First-principles data

Ti-site Nb in PX-phase O3PbTi was studied in r2SCAN with HSE06 band edges, where its donor ionization energy (+/0) equals 0.34 eV.

Within r2SCAN meta-GGA, the Ag3Sn (111) surface [Fm-3m, cubic] (outermost layer half a layer of Sn, subsurface Ag) is found to have a surface energy γ of 0.83 J m-2.

the C6H5K2NaO7 (001) surface [P-1, triclinic] (outermost layer H, subsurface O) was studied in r2SCAN+rVV10, where its H surface-atom displacement along the outward normal, referenced to the slab center equals -0.01 Å.

C on P's site in Mg3P2 [Ia-3] (site 8a at 0 0 0) was studied in r2SCAN with HSE06 band edges (remark: further charges may be stable), where its N_unpaired (q = 0) equals 1 and its N_unpaired (q = -1) equals 0.00.

Bi2Se3 [P-3m1] was studied in r2SCAN+rVV10, where its single-layer ionisation potential equals 6.20 eV, its monolayer electron affinity equals 5.00 eV, its layer thickness d (between outermost atomic centres) equals 7.00 Å, its relaxation strain of the exfoliated layer equals -0.2 %, its interlayer spacing in the crystal equals 9.97 Å and its shortest interatomic distance between layers equals 3.83 Å.

Within r2SCAN meta-GGA, Ca2Ru2O7 [Fd-3m] is found to have a heat of formation of -1.97 eV per atom.

Within HSE06 hybrid DFT, Zn-site Li in As4MgSn2Zn [I-4, tetragonal] is found to have an acceptor ionization energy (0/−) of 0.02 eV and a (0/−) CTL below the CBM of 0.95 eV.

the CoSn-type InNi (10-10) surface (outermost layer half a layer of InNi, subsurface In) was studied in r2SCAN meta-GGA, where its Ni surface-atom displacement along the outward normal, referenced to the slab center equals -0.24 Å and its In surface-atom displacement along the outward normal, referenced to the slab center equals 0.01 Å.